| Crystal | Symmetry | Case | Method | Result |
|---|---|---|---|---|
| Cr4Ru8Be3Sn | Pm-3m | - | PBEsol+DMFT | maximum dynamically screened moment of a d shell in the paramagnetic state 1.011 Bohr magnetons; largest instantaneous d-shell magnetic moment 2.175 Bohr magnetons; ratio of the quasiparticle effective mass to the band mass 1.753 |
| BaFeSi$_{3}$ | I4mm | - | PBEsol+DMFT | maximum dynamically screened moment of a d shell in the paramagnetic state 0.707 Bohr magnetons; largest instantaneous d-shell magnetic moment 1.836 Bohr magnetons |
| ScFeSi | P4/nmm | (100)-oriented surface, film 7.8 angstroms in thickness | PBEsol+DMFT | maximum dynamically screened moment of a d shell in the paramagnetic state 0.675 Bohr magnetons; largest instantaneous d-shell magnetic moment 1.802 Bohr magnetons; ratio of the quasiparticle effective mass to the band mass 1.449 |
| HfNiGe$_{2}$ | P2$_{1}$/m | - | PBEsol+DMFT | maximum dynamically screened moment of a d shell in the paramagnetic state 0.000 Bohr magnetons; largest instantaneous d-shell magnetic moment 0.961 Bohr magnetons; ratio of the quasiparticle effective mass to the band mass 1.050 |
| MgNiP | P4/nmm | - | PBEsol+DMFT | maximum dynamically screened moment of a d shell in the paramagnetic state 0.090 Bohr magnetons; largest instantaneous d-shell magnetic moment 0.949 Bohr magnetons |
| Fe$_{3}$B | Pnma | (010)-oriented surface, film 6.5 angstroms in thickness | PBEsol+DMFT | maximum dynamically screened moment of a d shell in the paramagnetic state 2.296 Bohr magnetons; largest instantaneous d-shell magnetic moment 2.599 Bohr magnetons |
| Na$_{2}$MnSiSe$_{4}$ | P-4 | neutral antisite Si on the Mn sublattice (site 2 of 2), periodic cell with 32 atoms | PBEsol+DMFT | maximum dynamically screened moment of a d shell in the paramagnetic state 4.796 Bohr magnetons; largest instantaneous d-shell magnetic moment 4.818 Bohr magnetons |
| β-MgMoO$_{4}$ | C2/m | Mg-site Ru (site 1 of 2), 1/4 substitution | PBEsol+DMFT | maximum dynamically screened moment of a d shell in the paramagnetic state 0.000 Bohr magnetons; largest instantaneous d-shell magnetic moment 1.555 Bohr magnetons |
| TiNbO$_{4}$ | - | (110)-oriented slab, approximately 7 Å in thickness, {100}-oriented with respect to the parent tetragonal axes | PBEsol+DMFT | maximum dynamically screened moment of a d shell in the paramagnetic state 0.270 Bohr magnetons; largest instantaneous d-shell magnetic moment 1.443 Bohr magnetons; ratio of the quasiparticle effective mass to the band mass 1.184 |
| Y$_{2}$Re$_{3}$NiSi$_{4}$ | P-4m2 | - | PBEsol+DMFT | maximum dynamically screened moment of a d shell in the paramagnetic state 0.011 Bohr magnetons; largest instantaneous d-shell magnetic moment 1.008 Bohr magnetons; ratio of the quasiparticle effective mass to the band mass 1.014 |
| Zr$_{2}$Ta$_{4}$C$_{5}$Si | Pm | Ta-site Mn (6-fold site), 1/8 substitution | PBEsol+DMFT | maximum dynamically screened moment of a d shell in the paramagnetic state 3.174 Bohr magnetons; largest instantaneous d-shell magnetic moment 3.464 Bohr magnetons |
| CrIrPt2 | P4/mmm | neutral Ir vacancy, 32-atom cell | PBEsol+DMFT | maximum dynamically screened moment of a d shell in the paramagnetic state 2.672 Bohr magnetons; largest instantaneous d-shell magnetic moment 3.175 Bohr magnetons |
| VHf$_{2}$TaC$_{4}$ | R-3m | - | PBEsol+DMFT | maximum dynamically screened moment of a d shell in the paramagnetic state 0.160 Bohr magnetons; largest instantaneous d-shell magnetic moment 1.744 Bohr magnetons |
| Ni$_{3}$Cu | R-3m | (11-20)-oriented surface, film 3.7 angstroms in thickness | PBEsol+DMFT | maximum dynamically screened moment of a d shell in the paramagnetic state 0.652 Bohr magnetons; largest instantaneous d-shell magnetic moment 1.032 Bohr magnetons; ratio of the quasiparticle effective mass to the band mass 3.612 |
| cubic perovskite SrFeO3 | Pm-3m | - | PBEsol+DMFT | maximum dynamically screened moment of a d shell in the paramagnetic state 3.703 Bohr magnetons; largest instantaneous d-shell magnetic moment 3.870 Bohr magnetons |
| LiTl2TiCl6 | P-3m1 | (10-10) surface, 11.9 Å film | PBEsol+DMFT | maximum dynamically screened moment of a d shell in the paramagnetic state 0.996 Bohr magnetons; largest instantaneous d-shell magnetic moment 1.396 Bohr magnetons |
| Ta$_{2}$NbP$_{3}$ | R32 | (10-10)-oriented surface, film 6.6 angstroms in thickness | PBEsol+DMFT | maximum dynamically screened moment of a d shell in the paramagnetic state 0.226 Bohr magnetons; largest instantaneous d-shell magnetic moment 1.745 Bohr magnetons; ratio of the quasiparticle effective mass to the band mass 1.069 |
| Pt$_{3}$Ni$_{4}$ | R-3m | - | PBEsol+DMFT | maximum dynamically screened moment of a d shell in the paramagnetic state 0.486 Bohr magnetons; largest instantaneous d-shell magnetic moment 1.069 Bohr magnetons; ratio of the quasiparticle effective mass to the band mass 2.358 |
| MnFeCo$_{2}$ | P4/mmm | Fe-site Ni, 12.5% Ni doping | PBEsol+DMFT | maximum dynamically screened moment of a d shell in the paramagnetic state 3.340 Bohr magnetons; largest instantaneous d-shell magnetic moment 3.547 Bohr magnetons |
| Ti$_{2}$C | Pnma | - | PBEsol+DMFT | maximum dynamically screened moment of a d shell in the paramagnetic state 0.106 Bohr magnetons; largest instantaneous d-shell magnetic moment 1.571 Bohr magnetons; ratio of the quasiparticle effective mass to the band mass 1.139 |
| NiAuIn$_{2}$ | P-3m1 | - | PBEsol+DMFT | maximum dynamically screened moment of a d shell in the paramagnetic state 0.056 Bohr magnetons; largest instantaneous d-shell magnetic moment 0.949 Bohr magnetons; ratio of the quasiparticle effective mass to the band mass 1.115 |
| L12 Fe$_{3}$Ga | - | - | PBEsol+DMFT | maximum dynamically screened moment of a d shell in the paramagnetic state 1.655 Bohr magnetons; largest instantaneous d-shell magnetic moment 2.259 Bohr magnetons |
| NbV2Al | Fm-3m | - | PBEsol+DMFT | maximum dynamically screened moment of a d shell in the paramagnetic state 0.375 Bohr magnetons; largest instantaneous d-shell magnetic moment 1.968 Bohr magnetons |
| IrRh2Ni5 | I4/mmm | - | PBEsol+DMFT | maximum dynamically screened moment of a d shell in the paramagnetic state 0.370 Bohr magnetons; largest instantaneous d-shell magnetic moment 1.249 Bohr magnetons; ratio of the quasiparticle effective mass to the band mass 1.724 |